DFT results

- interstitial H near the SiO₂/Si₀.₇₅Ge₀.₂₅(110) interface, with the Si₀.₇₅Ge₀.₂₅ strained to Si, 0.1 Å into the Si0.75Ge0.25 from interface 2, bonded to 1 O at charge +1, bonded to 1 Si at charge -1: r2SCAN (remark: one site in one model; a metastable level in HSE06; its depth differs with its charge; the same calculation in HSE06 missed its lab check) E_t − E_v (+1/0), Si₀.₇₅Ge₀.₂₅ 0.46 eV